Calculated properties

r2SCAN predicts that KGdP₄O₁₂ [#15] (absolute temperature 300 K) has a median free path (heat carriers) of 5.5 nm, a median speed (heat carriers) of 2.3 km/s and a median lifetime (heat carriers) of 2.4 ps.
r2SCAN+SOC gives holes in CaBiO₃ [#146] a Seebeck coefficient at 900 K (doping 1e+18 per cm³) of 786 μV/K, a Seebeck coefficient at 900 K (doping 1e+19 per cm³) of 588 μV/K, a Seebeck coefficient at 900 K (doping 1e+20 per cm³) of 389 μV/K and a Seebeck coefficient at 900 K (doping 1e+21 per cm³) of 190 μV/K.
r2SCAN+rVV10 predicts that RbLi(NH2)2 [Pnma] has a formation energy of -0.5 eV per atom.
r2SCAN predicts that Sr₂SmNbO₆ [#14] (remark: without LO-TO splitting) has a highest zone-center phonon of 769 cm⁻¹.
r2SCAN predicts that AgScS2 [P-3m1] has a mean longitudinal polar phonon of 30 meV.
r2SCAN predicts that Cu3PS4 [Pmn21] has a highest mode slope of 7.0 cm-1/GPa, a highest mode Gruneisen parameter of 1.24, a least Gruneisen parameter of modes from 50 cm-1 of -0.1 and a bulk modulus of 88 GPa.
HSE06+SOC gives holes in RhIn3 [P42/mnm] a Seebeck coefficient at 300 K (doping 1e+18 per cm³) of -2 μV/K, a Seebeck coefficient at 300 K (doping 1e+19 per cm³) of -2 μV/K, a Seebeck coefficient at 300 K (doping 1e+20 per cm³) of -2 μV/K and a Seebeck coefficient at 300 K (doping 1e+21 per cm³) of -6 μV/K.
HSE06+SOC gives holes in CuSbS₃ [#148] a Seebeck coefficient at 300 K (doping 1e+18 per cm³) of 641 μV/K, a Seebeck coefficient at 300 K (doping 1e+19 per cm³) of 443 μV/K, a Seebeck coefficient at 300 K (doping 1e+20 per cm³) of 250 μV/K and a Seebeck coefficient at 300 K (doping 1e+21 per cm³) of 76 μV/K.